DFT results

## lanarkite (Pb2SO5), (001) biaxial strain, ε = -1%
DFT-PBE results
computed band gap: 3.2 eV

## rhombohedral SrMgO2 (R-3m)
DFT (LDA) results
shear modulus (Hill average): 65.23 GPa
Young's modulus (Hill average): 166.7 GPa
elastic constant C11: 192.1 GPa
elastic constant C12: 93.89 GPa
elastic constant C13: 74.28 GPa